Computed values

Q: What does r2SCAN+D4 give for the (20-1) surface of Ge2SiSb3 in C2/m?
A: The ionization energy is 4.79 eV.

Q: What does DFT (r2SCAN) give for the (010) surface of Mg3ZnO4 in Pmn21?
A: The ionization energy is 5.98 eV.

Task: estimate the DFT (r2SCAN) result for the (100) surface of Lu2Mo3O12 in Pbcn.
Answer: ionization energy 8.30 eV

Q: What does r2SCAN+rVV10 give for the (110) surface of Ga2GeSe in I-42d?
A: The ionization energy is 5.07 eV.

Task: estimate the r2SCAN+rVV10 result for the (001) surface of HgC4F6 in P-1.
Answer: ionization energy 6.23 eV

Task: estimate the DFT (r2SCAN) result for the (112) surface of scheelite-type AgTcO4 in I41/a.
Answer: ionization energy 7.27 eV

Task: estimate the DFT (r2SCAN) result for the (001) surface of Cs2RbTe3 in C2/m.
Answer: ionization energy 3.88 eV

Task: estimate the r2SCAN+rVV10 result for the (0001) surface of Al2S3 in R-3m.
Answer: ionization energy 7.19 eV

Q: What does r2SCAN+rVV10 give for the (100) surface of Cs2SnTe5 in I4/mcm?
A: The ionization energy is 4.73 eV.

Q: What does DFT (r2SCAN) give for the (1-10) surface of Na2Mn3O7 in P-1?
A: The ionization energy is 3.08 eV.

Task: estimate the DFT (r2SCAN) result for the (013) surface of Sc2SeS2 in Fddd.
Answer: ionization energy 5.81 eV

Q: What does r2SCAN+rVV10 give for the (010) surface of Rb2GeP2 in Ibam?
A: The ionization energy is 2.51 eV.

Q: What does DFT (r2SCAN) give for the (131) surface of Mg6SeS5 in C2/m?
A: The ionization energy is 5.72 eV.

Task: estimate the DFT (r2SCAN) result for the (10-14) surface of MgHfN2 in R-3m.
Answer: ionization energy 4.21 eV

Task: estimate the DFT (r2SCAN) result for the (001) surface of Ga2SiO5 in I41/amd.
Answer: ionization energy 7.69 eV